compound	system	theory	remark	G_ads (harmonic), 10 Pa, 200 °C [eV]	G_ads (harmonic), 10 Pa, 300 °C [eV]	G_ads (harmonic), 10 Pa, 400 °C [eV]
AlH3(N(CH3)3) adsorbed on Al/Ni-terminated NiAl(110)	-	rev-vdW-DF2	this method missed its lab check on binding energies	-0.64	-0.38	-0.12
Hacac adsorbed on Al/Ir-terminated IrAl(110)	Hacac: acetylacetone (enol)	optB88-vdW//rev-vdW-DF2	the same calculation in rev-vdW-DF2 missed its lab check on binding energies	0.01	0.33	0.64